First-principles data

Within transition-state theory with Eckart tunneling on r2SCAN-D4//ωB97X-D3(BJ), the oxidative addition IrH(PF3)3(g) + Si2H6(g) → IrH(SiH3)2(PF3)3(g) (remark: the same calculation in ωB97M-V missed its lab check on rates; overstated, as the saddle lies below the reactants; may be far slower at low pressure) is found to have a log10 of the rate constant in cm³ molecule⁻¹ s⁻¹ (100 °C, high-pressure limit) of -14.6, a log10 of the rate constant in cm³ molecule⁻¹ s⁻¹ (200 °C, high-pressure limit) of -14.7, a log10 of the rate constant in cm³ molecule⁻¹ s⁻¹ (300 °C, high-pressure limit) of -14.8 and a log10 of the rate constant in cm³ molecule⁻¹ s⁻¹ (400 °C, high-pressure limit) of -14.9.